{"compound": "Ti2Pt2Ag2InAl", "space_group": "P-4m2", "method": "DFT (LDA)", "remark": "doubtful: it includes the strain energy of another functional's geometry", "formation energy from the elements [eV per atom]": -0.5}